r2SCAN+rVV10 shifted to the HSE06 gap run on TlHgBr₂F (P2₁/m) finished: long-wavelength limit of the optical refractive index n∞ = 2.09, ε∞ = 4.38, refractive index n (λ = 589 nm) = 2.20, birefringence in the long-wavelength limit = 0.051, birefringence value (Δn) at λ = 589 nm = 0.061, Abbe value = 12
r2SCAN+U shifted to the HSE06 gap run on KFeAsF6 (C2) finished: long-wavelength limit of the optical refractive index n∞ = 1.52, ε∞ = 2.32, refractive index n (λ = 589 nm) = 1.54, birefringence in the long-wavelength limit = 0.076, birefringence value (Δn) at λ = 589 nm = 0.082, Abbe value = 41